Calculations on a two-dimensional structure of 1T-SnSSe (2 layers thick) with r2SCAN+D3(BJ) (remark: doubtful) yield a conduction band minimum below the vacuum level of 5.07 eV.
With PET-OMAD-S+D3(BJ) (machine-learned potential), we obtain for a sheet of InGaS2 (P-3m1) (2 layers) a cleavage energy of 0.49 J m⁻².